DFT results

wurtzite CdS in #186 (-1.6% equibiaxial strain in (0001)) was studied in PET-MAD-S 1.6+D3(BJ) (machine-learned potential), where its energy relative to the unstrained cell equals 3.630 meV/atom and its mean in-plane stress, positive in tension equals -1.440 GPa.